DFT results

ZnAuPd3 [C2/c] / r2SCAN meta-GGA / volume per atom 15 A^3/atom
AlMg3B8 [P6/mmm], neutral magnesium-on-aluminum antisite defect (MgAl), 48-atom supercell, referenced to the pure elements / mBEEF / energy of formation 0.0 eV
Hf4BN3 [Pm-3m], neutral N interstitial, 32-atom cell / optPBE-vdW / mean density of states in a window of roughly ±0.4 eV centred on EF 0.252 states/eV per atom
KIrF6, (11-20) film, about 8 Å thick (on the ordered crystal's own axes), with Cl for the outermost F / HSE06 hybrid DFT / net spin moment 0.2 μB per atom
nickel trialuminide [Pmmm], substitutional zinc on the nickel site (ZnNi), 1/8 substitution / r2SCAN meta-GGA / a 2.769 angstrom / b 3.706 angstrom / cell length c 5.449 angstrom / mean distance between the dopant and its 12 nearest neighbours 2.721 angstrom / lattice volume change on a per-atom basis 1.660 %
Sr2TiPtO6 [I4/m], (100) surface, 5.5 Å film / HSE06 hybrid DFT / calculated smallest direct gap 2.176 eV
ordered Hf0.8Zr0.2S1.6Te0.4, neutral sulfur vacancy (VS) (site 2 of 4) in a sheet, 30-atom supercell, referenced to the pure elements / DFT-LDA (remark: doubtful: it includes the strain energy of another functional's geometry) / energy of formation 3.5 eV
InTl2YBr6 [R3] / r2SCAN meta-GGA / a 8.152 angstrom / cell length c 20.10 angstrom